Crystal & Space group & Case & Functional & Remark & Result \\
\hline
UOS (uranium oxysulfide) & P4/nmm & - & DFT (r2SCAN) & doubtful & density of electronic states g(E) within roughly 0.4 eV on either side of the Fermi level 0.400 states/eV per atom; spin polarization near the Fermi level 97.68 % \\
NbNi2Al5 & C2/m & iron dopant on a nickel site, substituted fraction x = 1/8 & BEEF-vdW & - & density of electronic states g(E) within roughly 0.4 eV on either side of the Fermi level 0.332 states/eV per atom \\